Compound & Case & Functional & Remark & Result \\
\hline
W on the Si site at the (131) twin boundary in C54 TiSi2 & one solute atom per 0.73 nm², Miller indices for the setting with short a, intermediate b and long c & GGA-PBEsol & not checked against measurements & segregation energy from a substitutional site in bulk TiSi2 (negative if bound) (most stable site) -0.83 eV \\
Ru substituting for Ti at the coincidence interface of C54 TiSi2(001) with Ta-terminated WC-type TaN(0001) & substituting on the most open Ti site, one solute atom per 1.38 nm², matched at 7:19 surface cells, rotated by 4.2°, TaN strained by -1.2% and -1.8%, with a the shortest axis and c the longest & r²SCAN & not checked against measurements; an idealized interface, with no sites tried inside the TaN; the host has moments that may be an artifact & segregation energy from a substitutional site in bulk TiSi2 (negative if bound) -0.65 eV \\